Crystal  Space group  Case  Theory  Remark  Energy of substitution [eV]
delafossite CuO2Sc  R-3m, #166  Ca on the Sc site, on 1 of 7 sublattice sites  MACE-MPA-0 (machine-learned potential)  -  2.26
InGa2TeSe2  P3m1  P substituting for Te (site 2 of 2), 1 in 8  DFT (LDA)  doubtful: it includes the strain energy of another functional's geometry  0.85
I10NiY6  P-1, #2  Hf on the Y site (site 1 of 3), on 1 of 12 sublattice sites  r2SCAN+rVV10  doubtful: it includes the strain energy of another functional's geometry  2.21
δ-Pd2Al3  P-3m1  Li substituting for Al (11-fold site), 1 in 18  DFT-PBEsol  doubtful  0.78
ordered Mg0.125Cd0.125Hg0.75S  P-42m, #111  Te on the S site (next to 1 Cd and 3 Hg), on 1 of 16 sublattice sites  r2SCAN+rVV10+SOC  doubtful: it includes the strain energy of another functional's geometry  0.53
CuPdV2  P4/mmm, #123  Ag on the Cu site, on 1 of 8 sublattice sites  DFT-PBEsol  -  0.79
BiBr6CsGe  P312, #149  Te on the Br site, on 1 of 18 sublattice sites  DFT (LDA)  doubtful: it includes the strain energy of another functional's geometry  2.37
Al3AsP2  Cmc21, #36  Pb on the Al site (site 2 of 3), on 1 of 36 sublattice sites  DFT (LDA)  doubtful: it includes the strain energy of another functional's geometry  2.34
Pb7S5Se2  C2/m, #12  Bi on the Pb site (site 1 of 4), on 1 of 21 sublattice sites  DFT (r2SCAN)  -  1.32
MgCd4Zn2Te7  Imm2  Hg substituting for Zn (site 1 of 2), 1 in 4  hybrid DFT (HSE06)  -  0.62
FeMn3Si4Y2  P-4m2, #115  Ni on the Fe site, on 1 of 4 sublattice sites  DFT-PBEsol  -  -0.28
GaHf4N2Zn  P-6m2, #187  Co on the Zn site, on 1 of 4 sublattice sites  hybrid DFT (HSE06)  doubtful  1.65
ordered Sc2Hf0.5Ti0.5O5  Cm, #8  Hg on the Sc site (site 1 of 4), on 1 of 12 sublattice sites  DFT-PBEsol  -  10.31
BaFSe2Y  P4/mmm, #123  In on the Y site, on 1 of 8 sublattice sites  DFT (r2SCAN)  -  4.75
Ga5InP6  Pmm2, #25  Zn on the Ga site (site 3 of 3), on 1 of 10 sublattice sites  SevenNet-0+D3(BJ) (machine-learned potential)  -  0.56
GeMnY  Pnma, #62  Zn on the Mn site, on 1 of 8 sublattice sites  DFT-PBEsol  -  -0.43
MgCu2In  P63/mmc  Ag substituting for Cu, 1 in 12  optB88-vdW  doubtful: it includes the strain energy of another functional's geometry  0.04
Ge3Ti5  P-31m, #162  Sn on the Ge site, on 1 of 18 sublattice sites  DFT (LDA)  doubtful: it includes the strain energy of another functional's geometry  1.22
V2Mn3Al  P4/mmm  Re substituting for Mn (next to 6 Mn and 8 V), 1 in 12  DFT (r2SCAN)  doubtful: it includes the strain energy of another functional's geometry  -0.36
IrO2 (iridium oxide)  P42/mnm, #136  Nb on the Ir site, on 1 of 8 sublattice sites  hybrid DFT (HSE06)  doubtful: it includes the strain energy of another functional's geometry  -6.26
ZrSn3SSe7  P1  Te substituting for Se (site 1 of 7), 1 in 14  rVV10  -  0.54
NiSiZr  P4/nmm, #129  Pt on the Ni site, on 1 of 8 sublattice sites  hybrid DFT (HSE06)  -  -0.64
Ga4Ir3PdY2  C222, #21  Co on the Ir site (4-fold site), on 1 of 9 sublattice sites  mBEEF  doubtful: it includes the strain energy of another functional's geometry  0.94
AsS6Sb3  P21/m, #11  Bi on the S site (site 3 of 6), on 1 of 24 sublattice sites  rVV10  -  1.44
BRh3Sn  I4/mcm, #140  Ga on the Sn site, on 1 of 6 sublattice sites  rMS-RPBEl  doubtful: it includes the strain energy of another functional's geometry  0.01
BiLa6Sn  P4/mmm, #123  Mg on the Sn site, on 1 of 4 sublattice sites  hybrid DFT (HSE06)  -  2.06
Au2PtSc4Zn  R-3m, #166  Cu on the Pt site, on 1 of 4 sublattice sites  SevenNet-0 (machine-learned potential)  -  2.06
fergusonite yttrium niobate  -  La on the Nb site, on 1 of 4 sublattice sites  hybrid DFT (HSE06)  doubtful: it includes the strain energy of another functional's geometry  4.25
wurtz-stannite CdCu2S4Si  -  Co on the Cd site, on 1 of 4 sublattice sites  MACE-MPA-0 (machine-learned potential)  -  1.21
Cd5HgSe4Te2  Cm, #8  As on the Te site (next to 3 Cd and 1 Hg), on 1 of 6 sublattice sites  hybrid DFT (HSE06)  -  1.74
AgCaSi2Zn  I-4m2, #119  Cd on the Ag site, on 1 of 5 sublattice sites  vdW-DF3-opt2  doubtful: it includes the strain energy of another functional's geometry  0.51
Bi4GeTe7  P-3m1, #164  S on the Te site (site 2 of 4), on 1 of 21 sublattice sites  rMS-RPBEl  doubtful: it includes the strain energy of another functional's geometry  0.16